First-principles data

Calculations on cubic PtBaAs(001) (d_slab = 13.4 Å) with PET-OMAD-S (machine-learned potential) yield a surface energy per unit area of 0.75 J/m2.